Simulation summary

α-cristobalite SiO2(101) with 4.9 single silanols per nm², band of the bend of OH bonded to Si (mixed with the rock of CH3 bonded to Si; Si-O stretch of OH bonded to Si; 2 modes per cell) at the reacting site after the step O-H* + SiMe3(NMe2) → O-SiMe3* + HNMe2, 1.6 nm² cell | GGA-PBEsol (remark: such values missed their lab check in r2SCAN+rVV10; the product may have lower forms) | mean harmonic wavenumber weighted by IR intensity 878 cm^-1